r2SCAN gives a SnWV(101) slab [I4/mmm, No. 139] (12.5-Å-thick slab) a mean density of states in a window of roughly ±0.2 eV centred on E_F of 0.852 states/eV per atom. r2SCAN+SOC predicts that the (101) surface of Cu2PSe4 [I-42m] (4.8 Å film) has a mean density of states in a window of roughly ±0.2 eV centred on E_F of 0.639 states/eV per atom. r2SCAN predicts that a NiPdHf(100) slab [I4mm, No. 107] (8.2-Å-thick slab) has a mean density of states in a window of roughly ±0.2 eV centred on E_F of 0.533 states/eV per atom. r2SCAN gives ordered CoIn0.2Al0.8 [P4/mmm, No. 123] a mean density of states in a window of roughly ±0.2 eV centred on E_F of 0.398 states/eV per atom.